{"compound": "KRbSn2O3", "space_group": "R-3m", "method": "GGA-PBEsol", "remark": "doubtful: the cell and its end members may not have kept one structure", "energy of mixing ΔE_mix (reference states: Rb2Sn2O3 and K2Sn2O3, both in space group R-3m) [meV atom⁻¹]": 2.157}